First-principles data

- trigonal CTiV (space group P3m1), 3 + 3 superlattice: TM (remark: doubtful: the cell isn't fully relaxed) density of states N(E) averaged over approximately E_F ± 0.4 eV 0.792 states/eV per atom
- tetragonal TiAu4 (space group I4/m): BEEF-vdW density of states N(E) averaged over approximately E_F ± 0.4 eV 0.846 states/eV per atom
- tetragonal ordered Pd3AuMg1.5Cd0.5 (space group I4mm): AM05 density of states N(E) averaged over approximately E_F ± 0.4 eV 0.293 states/eV per atom
- tetragonal FeIr3 (space group P4/mmm): HSE06 hybrid DFT density of states N(E) averaged over approximately E_F ± 0.4 eV 0.703 states/eV per atom, maximum atom-resolved spin moment 3.644 μ_B
- Sc2Ag2AlIn (space group Pm): optB88-vdW density of states N(E) averaged over approximately E_F ± 0.4 eV 0.716 states/eV per atom
- orthorhombic ordered Ga1.5Al0.5NSb (space group Cmm2): r2SCAN meta-GGA density of states N(E) averaged over approximately E_F ± 0.4 eV 0.234 states/eV per atom, Γ-point frequency of the computational cell's topmost phonon branch 669.2 1/cm
- rhombohedral Ta2CrMn3 (space group R-3m): WC density of states N(E) averaged over approximately E_F ± 0.4 eV 1.194 states/eV per atom, spin polarisation in the vicinity of the Fermi level 9.71 %, maximum atom-resolved spin moment 0.968 μ_B
- RuIrO4 (space group Cmmm): HSE12s density of states N(E) averaged over approximately E_F ± 0.4 eV 0.284 states/eV per atom